{"compound": "bare monoclinic HfO2(-111)", "system": "ligand transfer O* + Htfac → O-H* + tfac* (tfac = trifluoroacetylacetonate), which hands tfac to a top Hf atom (originally bonded to 6 O), 1.31 nm² cell", "method": "r2SCAN+rVV10", "new O–Hf bond length in the product [Å]": 2.22, "new H–O bond length in the product [Å]": 0.96}